Computed values

Task: estimate the r2SCAN+rVV10 result for In₂NiTe₄ in R3̄m.
Answer: bulk modulus 29 GPa

Q: What does r2SCAN meta-GGA give for Zn₂IrMg in Fm3̄m?
A: The bulk modulus is 140 GPa.

Q: What does r2SCAN meta-GGA give for Fe₂VTi₃C in Fd3̄m?
A: The bulk modulus is 150 GPa.

Q: What does r2SCAN+rVV10 give for V₇NbTe₈ in C2/m?
A: The bulk modulus is 71 GPa.

Q: What does r2SCAN meta-GGA give for Ti₂NiLa₂Ca₂N₆ in I4/mmm?
A: The bulk modulus is 132 GPa.

Q: What does r2SCAN meta-GGA give for Fe4CoPt2Ga in P4/mmm?
A: The bulk modulus is 185 GPa.

Q: What does r2SCAN+U give for W₂La₂O₇ in I4₁/a?
A: The bulk modulus is 188 GPa.

Task: estimate the r2SCAN+U result for V₄MnO₅ in P6₃/mmc.
Answer: bulk modulus 180 GPa

Q: What does r2SCAN+U give for In₂Fe₄NaSbO₁₂ in R3?
A: The bulk modulus is 182 GPa.

Task: estimate the r2SCAN meta-GGA result for CoY₂LiC₂ in P4₂/mnm.
Answer: bulk modulus 100 GPa

Task: estimate the r2SCAN meta-GGA result for Mn₃CrNb₁₂ in Fm3̄.
Answer: bulk modulus 159 GPa

Q: What does r2SCAN+U give for UCr₂O₆ in P4₂/mnm?
A: The bulk modulus is 198 GPa.

Task: estimate the r2SCAN meta-GGA result for RhSF in C2/m.
Answer: bulk modulus 37 GPa

Task: estimate the r2SCAN meta-GGA result for Mn₂NiS₄ in Fd3̄m.
Answer: bulk modulus 77 GPa

Task: estimate the r2SCAN meta-GGA result for GeMoO₄ in P2/c.
Answer: bulk modulus 244 GPa

Q: What does r2SCAN meta-GGA give for Ni₄CoSc in F4̄3m?
A: The bulk modulus is 173 GPa.

Q: What does r2SCAN+U give for α-manganese dioxide?
A: The bulk modulus is 139 GPa.
As measured, MnO2 (phase not stated) has a bulk modulus of 340 GPa (polycrystal, adiabatic, Birch-Murnaghan fit, initial density 4.31 g/cm3, shock-wave Hugoniot).

Q: What does r2SCAN+U give for SnV₇B₈O₂₄ in R3̄?
A: The bulk modulus is 194 GPa.

Q: What does r2SCAN meta-GGA give for Al₇O₂F₁₇ in Cc?
A: The bulk modulus is 45 GPa.

Q: What does r2SCAN+rVV10 give for Mo₂Mg₃O₈F₂ in R3̄m?
A: The bulk modulus is 33 GPa.

Task: estimate the r2SCAN meta-GGA result for NaV2O4 in Pnma.
Answer: bulk modulus 168 GPa

Q: What does r2SCAN meta-GGA give for RaBiO3 in R3?
A: The bulk modulus is 80 GPa.

Task: estimate the r2SCAN+rVV10 result for copper(II) phosphate (Cu₃(PO₄)₂) in P1̄.
Answer: bulk modulus 91 GPa

Q: What does r2SCAN meta-GGA give for Li6Mn2ON2S in P4mm?
A: The bulk modulus is 75 GPa.

Q: What does r2SCAN meta-GGA give for Bi₂TlK₂F₁₀ in P4/m?
A: The bulk modulus is 60 GPa.

Q: What does r2SCAN meta-GGA give for Be₂₁Fe₄B₃ in R3̄m?
A: The bulk modulus is 160 GPa.

Q: What does r2SCAN+rVV10 give for scandium thiophosphate (ScPS₄) in P1̄?
A: The bulk modulus is 24 GPa.

Task: estimate the r2SCAN+rVV10 result for FeIn2Te4 in Cm.
Answer: bulk modulus 30 GPa

Q: What does r2SCAN+rVV10 give for yttrium fluoride (YF₃) in Cmcm?
A: The bulk modulus is 123 GPa.

Q: What does r2SCAN+rVV10 give for In₂AuRb in Cmcm?
A: The bulk modulus is 23 GPa.

Q: What does r2SCAN+U+rVV10 give for CuAgK₄SiF₁₂ in P2/m?
A: The bulk modulus is 40 GPa.

Task: estimate the DFT-LDA result for Fe₂Mn₃Li₅N₅ in Pmn2₁.
Answer: bulk modulus 128 GPa